Task: estimate the LAK result for MnSe (space group P63/mmc).
Answer: magnetization M 0.00 μB per atom